First-principles data

formula  space group  case  functional  mean density of states in a window of roughly ±0.2 eV centred on E_F [states/eV per atom]  avg. Fermi velocity v_F [10⁵ m/s]
tetragonal RuRhAl₂  P4/mmm  -1% strain applied along the [110] axis  PW91  0.425  5.287